Calculated properties

Within r²SCAN, orthorhombic Y<sub>5</sub>Co<sub>2</sub>Sb [Fmmm] is found to have a number of 4d electrons per yttrium atom in filled states of 2.1, a normalized first moment of the occupied Y 4d projected density of states about E<sub>F</sub> of -1.72 eV, a number of 3d electrons per cobalt atom in filled states of 7.8, a normalized first moment of the occupied Co 3d projected density of states about E<sub>F</sub> of -1.96 eV, a number of 5s electrons per antimony atom in filled states of 1.5 and a normalized first moment of the occupied Sb 5s projected density of states about E<sub>F</sub> of -9.94 eV.

Within r²SCAN, the 99Ru Mössbauer spectrum of LaRu2Sb2 [P4/nmm] is found to have an average Mössbauer isomer shift (IS) referenced to ruthenium metal of -0.51 mm/s.

Within r²SCAN, tetragonal MgAg<sub>6</sub>In [P4/mmm] is found to have a mean Mg Bader volume of 6.3 Å3, a mean Ag Bader volume of 19.8 Å3 and a mean In Bader volume of 18.2 Å3.

Within r²SCAN, orthorhombic Mg<sub>2</sub>(BO<sub>3</sub>)F [Pnma] is found to have an electric field gradient V<sub>zz</sub> at B of 2.90 ×10²¹ V/m², a quadrupole asymmetry parameter for boron of 0.18, a B NQCC (absolute value) of 2.84 MHz, a highest NQR transition frequency for B of 1.43 MHz, an electric field gradient V<sub>zz</sub> at F of 0.56 ×10²¹ V/m² and a quadrupole asymmetry parameter for fluorine of 0.27.